Computed values

Formula  Case  Functional  Remark  Equilibrium defect charge state at the electrode's Fermi level [e]  Defect-to-electrode electron transfer (Bader charge analysis)  Closest Hf-Hf approach across the vacancy [Å]
vacant O site in a stack of non-crystalline HfO2 between TiN(001) contacts with 5.2×10¹⁴ more O atoms per cm²  in the a-HfO2 dielectric, 5.6 Å from the terminating plane of the electrode at interface 2, first shell of 3 Hf, density per area 8.6×10¹³ cm⁻²  HSE  one site in one model; the defect moves or rebonds away from this site; includes another atom's leaving its site  2  0.65  3.33